First-principles data

Compound; Symmetry; Functional; Film's extinction coefficient k at 193 nm; Film's refractive index n at 193 nm
BaSrInSbO6; F-43m, No. 216; r2SCAN with the gap of HSE06, with independent particles; 0.21; 2.23